Compound  Space group  Theory  Remark  Heat of formation [eV/atom]
NbAsP  C2/m  PW91  doubtful: it includes the strain energy of another functional's geometry  -0.61